formula & symmetry & case & theory & remark & result \\
\hline
trigonal IrSn & P$\bar{3}$m1 & Ta$_\text{Sn}$ center, 1-in-18 replacement & r²SCAN+SOC & - & average DOS within approximately ±0.4 eV of the Fermi level 0.463 states/eV per atom \\
Zr$_3$AlC$_2$ MAX phase & P6$_3$/mmc & - & r²SCAN-L & - & average DOS within approximately ±0.4 eV of the Fermi level 0.287 states/eV per atom \\
cubic BaPdGa & P2$_1$3 & - & SevenNet-0 (machine-learned potential) & - & bulk elastic modulus 45 GPa \\
rhombohedral IrNi & R$\bar{3}$m & Cu$_\text{Ni}$ center, 1-in-16 replacement & HSE06 & doubtful: it includes the strain energy of another functional's geometry & energy of substitution 0.04 eV \\
tetragonal PtPd$_4$InGe & P4/mmm & - & r²SCAN & - & volume 16.2 Å³/atom \\
Zr3O & P6322 & Zn substituting for Zr, 1 in 18 & TM & - & average DOS within approximately ±0.4 eV of the Fermi level 0.676 states/eV per atom \\
monoclinic KAuCdS$_2$ & P2/c & (010) slab, t$_{film}$ = 21.4 Å & HISS & - & conduction band minimum below the vacuum level 2.37 eV \\
BiVO4 & Pbcn & (010) surface, 17.8 Å film & HISS & - & conduction band minimum below the vacuum level 4.36 eV \\
InGaAl2Sb4 & Amm2 & neutral Ga-on-Al antisite (site 2 of 2), 32-atom cell & DD-RSH-CAM & - & calculated largest eigenvalue gap in the neighborhood of the Fermi level 1.045 eV; calculated electronic gap between occupied and empty levels 1.045 eV \\
Fe3PtNi4 & Cmmm & - & r²SCAN & - & mass per unit volume 10.57 g cm⁻³; mean nearest-neighbour (NN) spacing 2.530 Å; a 5.117 Å; lattice parameter b 10.24 Å; c-axis lattice parameter 3.583 Å; average distance from Fe to its 12 nearest neighbors 2.546 Å \\
K2MgZrS4 & P2/m & - & PBEsol & - & effective mass of electrons 0.55 m0 \\
tetragonal Ti$_2$Ru$_3$Ni$_2$Al$_3$ & P4mm & - & PBEsol & - & frequency of the lowest Γ-point optical mode (negative values denote imaginary frequencies) 76.95 1/cm \\
tetragonal Ga$_2$Te$_5$ & I4/m & (101) slab, t$_{film}$ = 15.4 Å & N12-SX & - & conduction band minimum below the vacuum level 3.89 eV \\
RbK2H2F & I4/mmm & neutral H monovacancy (V_H), 30-atom supercell & r²SCAN & - & net spin magnetisation per cell 1.001 Bohr magnetons; maximum atom-resolved spin moment 0.021 Bohr magnetons \\
monoclinic ordered Hg$_{0.75}$Zn$_{0.25}$Se$_{0.5}$Te$_{0.5}$ & Pm & S$_\text{Te}$ center (next to 4 Hg), 1-in-8 replacement & HSE06 & - & calculated electronic gap between occupied and empty levels 0.000 eV \\
Y2C3N6 & C2/m & - & DD-r²SCANH & - & calculated largest eigenvalue gap in the neighborhood of the Fermi level 4.415 eV; calculated electronic gap between occupied and empty levels 4.415 eV \\
tetragonal Cs$_4$RuO$_4$ & I4/m & (001) slab, t$_{film}$ = 8.8 Å & r²SCAN & not the ground state & surface formation energy 0.25 J m-2 \\
tetragonal Ta$_2$CuAl$_5$ & P4/mmm & neutral v$_\text{Al}$ center (next to 8 Al and 4 Ta), 32-atom cell, chemical potentials of the pure elements & HSE06 & doubtful: it includes the strain energy of another functional's geometry & formation energy E$_f$ 3.33 eV \\
tetragonal HfNi$_2$Si$_2$ & I4/mmm & As$_\text{Si}$ center, 1-in-18 replacement & AM05 & doubtful: it includes the strain energy of another functional's geometry & energy of substitution 0.70 eV \\
rhombohedral BaMnF$_6$ & R$\bar{3}$m & - & HSE06 & - & calculated E$_{gap}$ 5.23 eV \\
rhombohedral Sc$_4$Rh$_2$NiGa & R$\bar{3}$m & - & r²SCAN & - & formation energy -0.80 eV per atom \\
hexagonal AgIn$_3$ & P$\bar{6}$m2 & - & r²SCAN & - & average DOS within approximately ±0.2 eV of the Fermi level 0.421 states/eV per atom; mean Fermi velocity ⟨v$_F$⟩ 10.84 10⁵ m/s \\
Ga7AlP8 & R3m & - & r²SCAN & - & a 3.858 Å; c-axis lattice parameter 75.58 Å \\
monoclinic CaNb$_3$O$_8$ & Cm & - & r²SCAN & - & average DOS within approximately ±0.4 eV of the Fermi level 0.255 states/eV per atom \\
monoclinic Au$_5$Ag$_6$Ga & C2/m & - & LDA & - & average DOS within approximately ±0.4 eV of the Fermi level 0.292 states/eV per atom \\
PtNi3Si5 & P3m1 & Ga substituting for Si (site 5 of 5), 1 in 20 & r²SCAN & - & average DOS within approximately ±0.4 eV of the Fermi level 0.281 states/eV per atom \\
RhCu2In & P4/mmm & Hg substituting for In, 1 in 8 & BEEF-vdW & - & average DOS within approximately ±0.4 eV of the Fermi level 0.289 states/eV per atom \\
Pt2Bi3Te & P-3 & Sb substituting for Bi, 1 in 18 & HLE17 & - & average DOS within approximately ±0.4 eV of the Fermi level 0.466 states/eV per atom \\
orthorhombic Ti$_2$Pd & Fmmm & - & HSEsol & - & calculated E$_{gap}$ 0.00 eV \\
cubic MgZr$_3$N & Pm$\bar{3}$m & As$_\text{N}$ center, 1-in-8 replacement & r²SCAN & - & a 4.589 Å; mean distance between the dopant and its 6 nearest neighbours 2.493 Å; relative variation of the volume per atom 4.718 % \\
Ba2LaAu & P4mm & (110) surface, 11.1 Å film & r²SCAN & - & E$_{vac}$ − E$_F$ 2.33 eV \\
orthorhombic Ag$_2$HgGeSe$_2$Te$_2$ & Fmm2 & - & PBEsol & - & formation energy -0.10 eV per atom \\